Computed values

Crystal  Case  Functional  Remark  Result
amorphous InGaZnO_x (In/Ga/Zn molar ratio 3/1/1)  In atom (bonded to 6 O; 2.32 Å from the defect) at interstitial H (charge +1; as a hydroxyl; nearest metals In at 2.3 Å, In at 2.6 Å, In at 2.7 Å, In at 2.9 Å and In at 3.3 Å)  HSE06 on r2SCAN geometries  such values missed their lab check, which had only other elements; a learned potential made the glass; includes a lasting rearrangement of the glass  ¹¹⁵In quadrupolar coupling constant C_Q -102 MHz
Pd/H/Si(100)-(2×1) (single Pd adatom, one H per dimer atom)  -  rev-vdW-DF2  the same calculation in r2SCAN+rVV10 missed its lab check on barriers; the adatom is metastable, as it's lower once it enters or rearranges the surface  ΔE_hop, easy direction 0.482 eV; hopping diffusion barrier along the second easiest direction 0.523 eV